DFT results

When W substituting for Ni at the Σ3 (112)[1-10] symmetric tilt grain boundary in CsCl-type NiAl (4.98 at/nm² of solute) is calculated with r2SCAN + Landauer transport (remark: this method missed its lab check on pure metals' clean boundaries; may not be converged), the additional specific resistance due to the solute is 0.862 fΩ m², the Sharvin-corrected specific resistance is 1.15 fΩ m², the average probability of electron reflection is 54.7 % and the area-normalized Landauer conductance is 0.4742 ×10¹⁵ S/m². When P substituting for Ru at the Σ3 (111)[1-10] symmetric tilt grain boundary in CsCl-type RuAl (1.62 at/nm² of solute) is calculated with LAK + Landauer transport (remark: the same calculation in r2SCAN missed its lab check on pure metals' clean boundaries; may not be converged), the additional specific resistance due to the solute is 0.47 fΩ m², the Sharvin-corrected specific resistance is 1.99 fΩ m², the average probability of electron reflection is 73.4 % and the area-normalized Landauer conductance is 0.3683 ×10¹⁵ S/m². When Ti at a (11-21)[1-100] STGB in hcp Ru (solute in place of Ru, solute density per area 1.19 nm⁻²) is calculated with LAK + Landauer transport (remark: the same calculation in r2SCAN missed its lab check on pure metals' clean boundaries; may not be converged), the additional specific resistance due to the solute is 0.064 fΩ m², the Sharvin-corrected specific resistance is 0.461 fΩ m², the average probability of electron reflection is 42.0 % and the area-normalized Landauer conductance is 0.9103 ×10¹⁵ S/m². When S at the Σ17 (410)[001] symmetric tilt grain boundary in fcc Cu (solute in place of Cu, solute density per area 1.26 nm⁻²) is calculated with PBEsol + Landauer transport (remark: the same calculation in r2SCAN missed its lab check on pure metals' clean boundaries; may not be converged), the additional specific resistance due to the solute is 0.15 fΩ m², the Sharvin-corrected specific resistance is 0.278 fΩ m², the average probability of electron reflection is 24.0 % and the area-normalized Landauer conductance is 0.8650 ×10¹⁵ S/m². When F at the Σ3(111)[1-10] symmetric tilt CTB of fcc Rh (solute in place of Rh, solute density per area 1.33 nm⁻²) is calculated with r2SCAN + Landauer transport (remark: this method missed its lab check on pure metals' clean boundaries; may not be converged), the additional specific resistance due to the solute is 0.0985 fΩ m², the Sharvin-corrected specific resistance is 0.172 fΩ m², the average probability of electron reflection is 27.6 % and the area-normalized Landauer conductance is 1.602 ×10¹⁵ S/m². When P substituting for Al at the (211) twin boundary in θ-CuAl2 (1.36 at/nm² of solute) is calculated with PBEsol + Landauer transport (remark: the same calculation in r2SCAN missed its lab check on pure metals' clean boundaries; may include another fault beside the boundary; may not be converged), the additional specific resistance due to the solute is 0.124 fΩ m², the Sharvin-corrected specific resistance is 0.991 fΩ m², the average probability of electron reflection is 49.4 % and the area-normalized Landauer conductance is 0.4990 ×10¹⁵ S/m². We ran LAK + Landauer transport on Al in the Σ11 (332) symmetric grain boundary with a [1-10] tilt axis in bcc Mo (solute in place of Mo, solute density per area 1.07 nm⁻²) (remark: the same calculation in r2SCAN missed its lab check on pure metals' clean boundaries; may not be converged) and found that its additional specific resistance due to the solute is -0.048 fΩ m², its Sharvin-corrected specific resistance is 0.909 fΩ m², its average probability of electron reflection is 51.3 % and its area-normalized Landauer conductance is 0.5641 ×10¹⁵ S/m². We ran r2SCAN + Landauer transport on Ag at the Σ5 (210)[001] symmetric tilt grain boundary in fcc Ir (solute in place of Ir, solute density per area 1.21 nm⁻²) (remark: this method missed its lab check on pure metals' clean boundaries; may not be converged) and found that its additional specific resistance due to the solute is 0.059 fΩ m², its Sharvin-corrected specific resistance is 0.515 fΩ m², its average probability of electron reflection is 51.4 % and its area-normalized Landauer conductance is 0.9978 ×10¹⁵ S/m². We ran LAK + Landauer transport on W substituting for Sc at the Σ5 (210)[001] symmetric tilt grain boundary in L12 Al3Sc (2.68 solute atoms per nm²) (remark: the same calculation in r2SCAN missed its lab check on pure metals' clean boundaries; may not be converged) and found that its additional specific resistance due to the solute is 0.69 fΩ m², its Sharvin-corrected specific resistance is 2.25 fΩ m², its average probability of electron reflection is 56.4 % and its area-normalized Landauer conductance is 0.2507 ×10¹⁵ S/m². When interstitial C at the asymmetric 52.2° grain boundary (3 -4 0)/(2 -11 10) (Σ75) in bcc W (site ranked 2 of 135 from the most stable by a learned potential, 0.66 solute atoms per nm²) is calculated with r2SCAN + Landauer transport (remark: this method missed its lab check on pure metals' clean boundaries), the additional specific resistance due to the solute is -0.004 fΩ m², the Sharvin-corrected specific resistance is 1.62 fΩ m², the mean electron reflectivity seen from the (3 -4 0) grain is 56.8 %, the mean electron reflectivity seen from the (2 -11 10) grain is 57.2 % and the area-normalized Landauer conductance is 0.3512 ×10¹⁵ S/m². We ran LAK + Landauer transport on Ni substituting for Ti at the (011) twin boundary in C54 TiSi2 (3.53 solute atoms per nm², with a the shortest axis and c the longest) (remark: the same calculation in r2SCAN missed its lab check on pure metals' clean boundaries; may not be converged) and found that its additional specific resistance due to the solute is 1.43 fΩ m², its Sharvin-corrected specific resistance is 2.25 fΩ m², its average probability of electron reflection is 58.0 % and its area-normalized Landauer conductance is 0.2584 ×10¹⁵ S/m².